Computed values

LDA run on Cu4Rh3 (space group I4/mmm, No. 139), (110)-oriented surface, 5.7 Å film (remark: doubtful: it includes the strain energy of another functional's geometry) finished: surface energy = 2.73 J/m²
HSE06 run on Ge8SiC (space group Imm2, No. 44), neutral C vacancy, 50-atom cell finished: density of states within about 0.4 eV of the Fermi level = 0.123 states/eV per atom
rVV10 run on Pt4VS3Se7 (space group Cm, No. 8), 2D sheet, 1 layer (remark: doubtful) finished: ionization potential = 5.14 eV
PET-OMat-S+D3(BJ) (machine-learned potential) run on AlTlAg2S4 (space group I-4, No. 82), Si dopant on an Al site, 1 in 4 finished: substitution energy = 1.16 eV
PBEsol run on Nb2Fe3Co (space group R-3m), Au substituting for Co, 1 in 4 finished: density of states within about 0.4 eV of the Fermi level = 1.258 states/eV per atom, spin polarisation near the Fermi level = 3.37 %, net spin moment of the cell = 11.68 μB, largest spin moment on one atom = 1.196 μB
r2SCAN run on Ta3Mo4Cr (space group P4/mmm), Co substituting for Cr, 1 in 4 finished: density of states within about 0.4 eV of the Fermi level = 0.571 states/eV per atom, spin polarisation near the Fermi level = 4.30 %, net spin moment of the cell = 1.986 μB, largest spin moment on one atom = 1.795 μB
r2SCAN run on FeNi6Ge (space group P4/mmm), neutral Ni-on-Ge antisite, 32-atom cell, from the pure elements finished: formation energy = 1.05 eV
PBEsol run on NiCoLaAs2 (space group Cmme, No. 67) finished: density of states within about 0.4 eV of the Fermi level = 0.613 states/eV per atom
r2SCAN-L run on Cu2RhSc3, thin (10-10)-oriented layer, about 8 Å thick ({211} on the underlying cubic axes) finished: work function = 3.39 eV
PBEsol+DMFT run on Pt3TiHf (space group Cmcm, No. 63) finished: theoretical band gap = 0.00 eV
r2SCAN+SOC run on YB6 (yttrium hexaboride) (space group Pm-3m, No. 221), (110)-oriented surface, 14.4 Å film finished: density of states within about 0.2 eV of the Fermi level = 0.173 states/eV per atom
HSE06 run on GaTaO4 (space group Pna21), (010) surface, 13.9 Å film finished: theoretical smallest direct gap = 4.920 eV
mBEEF run on Sr7Au3 (space group P63mc), neutral Sr vacancy (site 2 of 3), 40-atom cell, Sr-rich (remark: doubtful: it includes the strain energy of another functional's geometry) finished: formation energy = 1.54 eV
r2SCAN+rVV10 run on Mn2CrSrF8 (space group Cmmm, No. 65), (100)-oriented surface, 10.5 Å film (remark: not the ground state; doubtful: it includes the strain energy of another functional's geometry) finished: surface energy = 0.53 J/m²
vdW-DF-cx run on Y4BiAsTe2 (space group P2/m), neutral Bi vacancy, 32-atom cell, from the pure elements (remark: doubtful: it includes the strain energy of another functional's geometry) finished: formation energy = 3.02 eV
r2SCAN+SOC run on CuPt3Ca2 (space group R-3m, No. 166) finished: volume = 18.0 Å³ per atom
r2SCAN run on PdZr2Ge2 (space group P4/mbm, No. 127), (100)-oriented surface, 6.6 Å film finished: work function = 3.48 eV
rVV10 run on GaIn7Se6S2 (space group P1, No. 1), neutral Se vacancy (site 3 of 6), 32-atom cell, from the pure elements finished: formation energy = 2.01 eV
HISS run on SnGaMg4 (space group P4/mmm, No. 123), (101)-oriented surface, 7.6 Å film finished: work function = 3.93 eV
LDA run on Mo4WTi5Ta2 (space group I4/mmm, No. 139) finished: density of states within about 0.4 eV of the Fermi level = 1.400 states/eV per atom
PBEsol run on TiNi3Ge2 (space group P63/mmc), Si substituting for Ge, 1 in 12 finished: substitution energy = -0.58 eV
PBEsol run on BaPt2In (space group P63/mmc) (remark: doubtful) finished: density of states within about 0.2 eV of the Fermi level = 0.406 states/eV per atom
r2SCAN+D3(BJ) run on CoMn2O6 (space group P-31m, No. 162), 2D sheet, 2 layers finished: ionization potential = 8.40 eV
PBEsol run on InSc3Y2N6 (space group C2, No. 5), neutral Sc vacancy (site 3 of 3), 36-atom cell, from the pure elements finished: formation energy = 9.16 eV
HSE06 run on SnCaRb2 (space group Cmcm, No. 63) finished: theoretical band gap = 0.00 eV
r2SCAN+rVV10 run on ZrHfS3Se (space group C2/m, No. 12) (remark: doubtful) finished: mean electron effective mass = 0.59 electron masses
rVV10 run on AlSiO3, thin (10-10)-oriented layer, about 8 Å thick (on the ordered crystal's own axes) finished: electron affinity = 2.58 eV
HSE06 run on KCl2 (space group C2/m), (010) surface, 6.5 Å film finished: mean distance to the nearest neighbour = 2.689 Å, distance between the film's outermost nuclei = 5.157 Å, shortest distance between two atoms = 1.976 Å
PET-OMat-S (machine-learned potential) run on W2MoCo3 (space group Pmm2), neutral Co vacancy (next to 6 Co, 1 Mo and 5 W), 36-atom cell, from the pure elements finished: formation energy = 1.78 eV
HSE06 run on Mg2STe (space group I-42d, No. 122) finished: volume = 27.6 Å³ per atom
rev-vdW-DF2 run on Mo2V9 (space group C2/m, No. 12), Zr dopant on a vanadium site (site 3 of 5), 5.56% Zr finished: density of states within about 0.4 eV of the Fermi level = 1.346 states/eV per atom
LDA run on AgPdZrMg (space group F-43m, No. 216), (110)-oriented surface, 9.3 Å film finished: work function = 4.12 eV